Computed values

At the B3LYP-D4/C-PCM level, intermediate II of the aqueous-phase hydrolysis of Si–O in Si(OSiH₃)F₂–OSiH₃ (SiO₂ cluster) (1 further explicit water, in pure water, associative path; at this point: adduct) shows a Si-O distance (bond to the leaving group) of 1.949 Å.
According to PBEsol on HSE06 geometries, Pt on Si's site next to Zn on Si's site in diamond cubic Si in Fd-3m (charge -1, spin 1/2, about Cs symmetry, nucleus: Si with 4 Si at 2.36 Å, 5.99 Å from the atom with the most spin, mean of 2 alike) (remark: sensitive to the k-mesh; the isotropic part lacks core polarization) has an isotropic ²⁹Si hyperfine coupling a of -31.4 MHz and an axial ²⁹Si hyperfine coupling b (A∥ = a + 2b) of -0.83 MHz.
At the HSE06 on r2SCAN geometries level, an H atom (neighbours Ga at 1.54 Å (which has 3 O), Ga at 2.02 Å (3 O); nearest O at 2.39 and 2.56 Å) at an O vacancy holding one H (charge -1; as H on metal; the missing O was bonded to 1 In and 2 Ga; nearest metals Ga at 1.6 Å, Ga at 2.0 Å, In at 2.2 Å, Ga at 3.3 Å and Ga at 3.3 Å) in amorphous In-Ga oxide (In:Ga = 1:5) (remark: such values missed their lab check, which had only other elements; a learned potential made the glass; metals trap two of the electrons, and in HSE06 such forms are almost never as stable as charge +1) shows a quadrupole coupling C_Q of ²H of 0.099 MHz and a field-gradient asymmetry η of 0.03.
According to transition-state theory on PBEsol with r2SCAN+rVV10's prefactor, one adsorbed Bi atom on an W(100) substrate (remark: the same calculation in r2SCAN+rVV10 missed its lab check on barriers) has a rate per path of hopping in the second easiest direction (25 °C) of 3.9e-09 s⁻¹, a rate per path of hopping in the second easiest direction (100 °C) of 6e-05 s⁻¹, a rate per path of hopping in the second easiest direction (250 °C) of 3.5 s⁻¹ and a rate per path of hopping in the second easiest direction (400 °C) of 1500 s⁻¹.
At the r²SCAN level, Ru in an interstitial position in InAl₃As₄ (indium aluminum arsenide) in P4̄3m, no. 215 (alloy with ordered site occupancies) (remark: the spin is unsure; a lower state may be missing) shows a unpaired electrons (charge +2) of 0.0, a unpaired electrons (charge +1) of 1, a unpaired electrons (charge 0) of 2, a unpaired electrons (charge -2) of 0.0, a local moment on the Ru atom (charge +1, in its PAW sphere) of 0.78 μB and a local moment on the Ru atom (charge 0, in its PAW sphere) of 1.50 μB.
At the RPBE on r2SCAN geometries level, an extra Au atom in amorphous W36Si14N50 (relaxed from the largest voids, mean over sites) (remark: not checked against measurements; a learned potential made the glass; the glass settled further at some sites) shows a solution energy (against bulk Au) of 1.52 eV.
At the r²SCAN level, an O atom (bonded to 2 In and 2 Ga; 3.16 Å from the defect) at an O vacancy (charge 0; the missing O was bonded to 3 Ga; nearest metals Ga at 1.4 Å, Ga at 1.6 Å, Ga at 2.3 Å, In at 3.2 Å and In at 3.7 Å) in a-InGaO (In:Ga = 1:2) (remark: not checked against measurements; a learned potential made the glass; includes a lasting rearrangement of the glass; with the core hole its sign may differ) shows an initial-state O 1s binding-energy shift (relative to its element's mean in the defect-free film) of 0.82 eV and an initial-state O 1s binding-energy shift (relative to the same atom without the defect) of -0.09 eV.
At the rev-vdW-DF2 on r2SCAN+rVV10 geometries level, one Ta atom on free-standing monolayer 1H-MoS₂ with one S vacancy in the top face, under 4% biaxial tensile strain (remark: the same calculation in r2SCAN+rVV10 missed its lab check) shows a binding energy (at its deepest site, against the free atom, positive if bound) of 6.72 eV, an energy relative to the free atom (at the transition state for passing through) of -4.40 eV, an energy relative to an adatom on the pristine sheet (at its deepest site) of -3.04 eV and an energy relative to an adatom on the pristine sheet (at the transition state for passing through) of -0.71 eV.
At the r2SCAN+rVV10 level, the etch step *AlBr + HBr(g) → *AlBr-Br + H (on 1 O), where Br is shared with Al (HBr splitting its H-Br bond; once the site has reacted with 1 HBr) on clean alpha-Al₂O₃ (11̄02) (1.22 nm² slab model) shows a change in the cell's outward dipole (after the step, with any gaseous product gone, from the surface before the step) of 0.25 e Å.
At the r2SCAN on HSE06 geometries level, Ag in an interstitial position in baddeleyite-type HfO₂ (charge +2, spin 1/2, about Ci symmetry, nucleus: O with 1 Ag at 2.07 Å and 3 Hf at 2.17 to 2.20 Å, 2.07 Å from the atom with the most spin, mean of 2 alike) (remark: in a test radical the isotropic part was over 25% off the all-electron value) shows an isotropic ¹⁷O hyperfine coupling a of -44.7 MHz and an axial ¹⁷O hyperfine coupling b (A∥ = a + 2b) of -25.2 MHz.
According to rev-vdW-DF2//r2SCAN+rVV10, the reaction As(CH3)3(g) → As(CH3)2* + CH3* (dissociative adsorption; As(CH3)2 goes to the As atom and CH3 to the Al atom) at two bonded surface atoms (bare Al and bare As) on bare AlAs (110) surface (lateral cell size 1.36 nm²) (remark: r2SCAN+rVV10 missed its lab check on barriers) has an activation barrier (from the adsorbed state) of 1.85 eV, a transition-state energy (relative to the separated reactants) of 0.66 eV and a reverse barrier of 1.70 eV.
At the r2SCAN ΔSCF on r2SCAN+rVV10 geometries level, a surface Al atom (bonded to 3 N, and to C of the adsorbate; 0.2 Å above the adsorbate-free surface's top heavy atom) beside reacted GaEt3 (split into C4H10Ga (on Al and N) and C2H5 (on Al)) on bare AlN(10-10) (coverage 1.08 per nm²) (remark: its lab check passed, but had no case like this; its calibration, in a metal, may not carry over; other products may be lower) shows a core-level Al 2p3/2 binding energy (from the vacuum level of the adsorbate-free surface, calibrated to one measured line) of 76.91 eV.
According to HISS, a Sn dopant on a Ga site neighboring the In vacancy in InGaZnO₄ (indium gallium zinc oxide) in P2/m, no. 10 (cations ordered, In site, first shell of 6 O with mean distance 2.19 Å, m_tot = 2 μB at q = +2 and 1 μB at q = +1) (remark: the same atoms are lower as another defect; this method missed its lab check) has a transition level above valence band (+2/+1) of 1.21 eV and a transition level below conduction band (+2/+1) of 2.84 eV.
According to LAK on r2SCAN geometries, InAs (F-43m) with Pb on 1.56% of the In sites (2.8×10²⁰ cm⁻³) (periodic array of neutral dopants, at the undoped r2SCAN+rVV10 lattice, no spin-orbit coupling) (remark: not checked against measurements; dopant states pin the Fermi level, so the carrier count is an estimate) has a shift of the valence band edge on doping (aligned at the host's cores) of -0.005 eV, a spectral weight kept by the valence band edge of 100 %, a share of the valence band edge on Pb of 0.4 %, a spin splitting of the valence band edge (minority minus majority) of 0.009 eV, a shift of the conduction band edge on doping (aligned at the host's cores) of -0.129 eV and a spectral weight kept by the conduction band edge of 69 %.
According to rev-vdW-DF2, SiHCl3 adsorbed on Si-terminated CoSi2(111) precovered with 5.4 Co per nm² (1.12 nm² cell) (remark: it may split as it lands) has a shortest bond from adsorbate Cl to surface Co of 2.37 Å, a Cl-Si bond length within the adsorbate of 2.07 Å and a Si-H bond length within the adsorbate of 1.48 Å.
According to LDA, polar orthorhombic (Pca21) HfO2 with S on 3.12% of the anion sites (stress-free, Hf32O62S2 cell) (remark: not checked against measurements) has a lattice constant a of 5.214 Å, a lattice constant b of 5.013 Å and a lattice constant c of 5.007 Å.
At the rev-vdW-DF2 level, solid In2(C5H9O2)2(C4H9)4 (C5H9O2 has SMILES [O-]CC1CCCO1, C4H9 has SMILES [CH2-]C(C)C) (molecular crystal, P1̄, Z = 1 per primitive cell, hypothetical packing taken from the Al analogue) shows a mean In-O bond length of 2.349 Å, a mean In-C bond length of 2.185 Å, a shortest intermolecular H-H contact of 2.12 Å, a shortest intermolecular C-H contact of 2.92 Å and a shortest intermolecular O-H contact of 2.80 Å.
At the GGA-PBEsol level, the band of the O-H stretch of weakly hydrogen-bonded OH bonded to Si (6 modes per cell) at the reacting site after the step O-H* + MoO2Cl2 → O-MoO2Cl* + HCl on 4H-SiC(0001) surface with each topmost Si atom terminated by one OH group (A_cell = 1.0 nm²) (remark: an idealized termination; the product may have lower forms) shows a mean length of the stretching bonds of 0.984 Å.
According to harmonic transition-state theory on rev-vdW-DF2, the reaction Ni(tmeda)Cl2* → NiCl2* + tmeda* on Ni/Si-terminated NiSi(111) precovered with 2.6 H per nm² (1.54 nm² cell, tmeda: tetramethylethylenediamine) (remark: this method missed its lab check on clean surfaces' barriers; an adsorbed state may be short-lived; the path may rise further; only an estimate, as no saddle converged; may be too fast, as any rise to the separated fragments isn't counted) has a log10 of the forward rate constant in s⁻¹ (200 °C) of 9.2, a log10 of the forward rate constant in s⁻¹ (300 °C) of 9.8 and a log10 of the forward rate constant in s⁻¹ (400 °C) of 10.2.
According to ωB97M-V//r2SCAN+rVV10, the reaction PH3(g) → PH2* + H* (dissociative adsorption; PH2 goes to the Ga atom and H to the As atom) at two bonded surface atoms (bare Ga and bare As) on clean GaAs(111)A-(2×2) surface (lateral cell area of 1.66 nm²) (remark: r2SCAN+rVV10 missed its lab check on barriers) has an activation barrier (from the adsorbed state) of 1.51 eV, a transition-state energy (relative to the separated reactants) of 1.04 eV and a reverse barrier of 1.32 eV.
At the RPBE on rescaled rev-vdW-DF2 geometries level, P penetration into stepped Ru(101̄5) (P at 1.0 atoms/nm², initial state the most stable surface site, final state the most stable site 2.15–4.3 Å beneath the surface) (remark: not checked against measurements; a lower route may have been missed) shows an overall barrier (without zero-point energy) of 5.89 eV.
At the r²SCAN level, Pd migration by the interstitial mechanism in Nb in Im-3m shows a Bader charge of Pd (in the lowest state) of -1.42 e, a magnetic moment of Pd (in the lowest state) of 0 μB, a relaxation volume (in the lowest state) of 24.3 Å³ and a shortest Pd-Nb distance (in the lowest state) of 2.36 Å.
At the PBEsol on r2SCAN geometries level, Zn in an interstitial position in IrSi (iridium silicide) in Pnma, no. 62 (remark: not checked against measurements) shows a solution energy (against bulk Zn) of 2.20 eV.
According to r2SCAN with HSE06 band edges, Mo in an interstitial position in MgZn₃Se₄ (magnesium zinc selenide) in P4̄3m, no. 215 (chemically ordered alloy, growth conditions giving the lowest formation energy, Δμ(Mo) = 0 eV with respect to elemental Mo) (remark: a lower state may be missing; an unsure finite-size correction; not checked against measurements) has a formation energy with Fermi level at valence band top (charge +4) of 1.12 eV and a formation energy with Fermi level at valence band top (charge +3) of 0.32 eV.
At the r2SCAN+rVV10 level, the band of the Mo-O stretch of O bonded to two Co and Mo (one mode per cell) at the reacting site after the step MoO2Cl2 → MoOCl2* + O* on clean (0001) surface of cobalt (A_cell = 0.8 nm²) (remark: such values missed their lab check in r2SCAN+rVV10; the product may have lower forms) shows a harmonic wavenumber of 715 cm-1.
At the r²SCAN level, an Al dopant on a Zr site neighboring an Y dopant on a Zr site in HfZrO₄ (hafnium zirconium oxide) in Pc, no. 7 (0 charge state, polar o-phase, Hf and Zr ordered on alternate (001) planes) (remark: such values missed their lab check) shows an initial-state O 1s binding-energy shift from the perfect crystal (one atom 2.9 Å from the defect's centre, the 2nd highest in value of 3 sorts there) of -0.09 eV, an initial-state O 1s binding-energy shift from the perfect crystal (one atom 2.9 Å from the defect's centre, the highest in value of 3 sorts there) of 0.07 eV, an initial-state O 1s binding-energy shift from the perfect crystal (one atom 3.2 Å from the defect's centre) of -0.08 eV, an initial-state O 1s binding-energy shift from the perfect crystal (one atom 3.6 Å from the defect's centre) of -0.06 eV, an initial-state O 1s binding-energy shift from the perfect crystal (one atom 4.0 Å from the defect's centre, the lower in value of 2 sorts there) of -0.29 eV and an initial-state O 1s binding-energy shift from the perfect crystal (one atom 4.0 Å from the defect's centre, the higher in value of 2 sorts there) of -0.17 eV.
At the optB88-vdW//rev-vdW-DF2 level, CH₃CHCH₂(ads) → CH₃CHCH(ads) + H(ads) on Al-terminated NiAl(100) (remark: the same calculation in rev-vdW-DF2 missed its lab check) shows an activation barrier from the adsorbed reactant of 1.24 eV and an energy of the transition state relative to the gas-phase reactant of -0.53 eV.
According to transition-state theory on RPBE with PBEsol's prefactor, a single Ti adatom on Rh(111) (remark: the same calculation in r2SCAN+rVV10 missed its lab check on barriers) has a rate per path of hopping in the easiest direction (25 °C) of 5.2e+07 s⁻¹, a rate per path of hopping in the easiest direction (100 °C) of 4.7e+08 s⁻¹, a rate per path of hopping in the easiest direction (250 °C) of 5.8e+09 s⁻¹ and a rate per path of hopping in the easiest direction (400 °C) of 2.3e+10 s⁻¹.
At the r2SCAN-D4/SMD//B3LYP-D4 level, hydrolysis of the Si–N bond in the silicon nitride cluster model Si(OH)₃-NHSiH₃ by water in aqueous solution (no added explicit waters, c(etchant) = 1 mol dm⁻³, adduct-free direct pathway) (remark: this method missed its lab check; the change with temperature is unreliable; ωB97M-V's Si-N barriers are far below those from measured etch rates) shows a log10 of the Eyring rate per bond in s⁻¹ (80 °C, in pure water) of -5.7 and a log10 of the Eyring rate per bond in s⁻¹ (160 °C, in pure water) of -3.0.
At the r2SCAN ΔSCF on r2SCAN+rVV10 geometries level, an N atom (in C12H30HfN3; bonded to 2 C and Hf; one of 3 alike) of the adsorbed product of the step O-H* + Hf(NEt2)4 → O-Hf(NEt2)3* + HNEt2 on α-cristobalite SiO₂(101) surface with 4.9 single silanol groups per nm² (at a coverage of 0.61/nm²) (remark: not checked against measurements; the product may have lower forms) shows a core-level N 1s binding-energy shift (relative to N bonded to 2 C and Hf in gaseous Hf(NEt2)4) of 0.21 eV and an initial-state part of the N 1s shift (relative to N bonded to 2 C and Hf in gaseous Hf(NEt2)4) of 0.65 eV.
At the HISS level, a N dopant on an O site in MgO (magnesium oxide) in Fm3̄m, no. 225 (total magnetic moment 0 μB for q = +3 and 1 μB for q = +2) (remark: it has rearranged away from the named sites; a lower electronic state was found; one charge is never the lowest (negative U); the carrier changes its orbital on the way; one vibration describes it poorly; such barriers missed their lab check, and real ones can be far lower) shows a Marcus capture barrier (electron capture at charge +3) of 0.64 eV, a classical capture barrier from the configuration-coordinate curves (hole capture at charge +2) of 0.77 eV and a Marcus capture barrier (hole capture at charge +2) of 0.53 eV.
At the GGA-PBEsol level, the band of the O-H stretch of OH bonded to Ga (2 modes per cell) on GaN(0001), with OH on three in four of the top Ga atoms and H2O on the rest (1.0 nm² cell) (remark: the slab has an unscreened polarization field; another conformer than in r2SCAN+rVV10) shows a harmonic wavenumber (intensity-weighted mean) of 3658 cm-1.